DFT results

[HSE06-D3(BJ)//r²SCAN+rVV10] GaSb(110) surface without adsorbates, neutral C atom on Sb's site, 1.58 nm² surface cell (remark: r2SCAN+rVV10 missed its lab check; its electronic state is in doubt): surface segregation energy referenced to layer 6, negative if favored = -0.17 eV, segregation energy from the 6th to the 2nd atomic layer, negative if favorable = -0.39 eV, ΔE_seg from layer 6 to layer 3, negative when the atom prefers layer 3 = 0.03 eV, segregation energy from layer 6 to layer 4, negative if favorable = -0.08 eV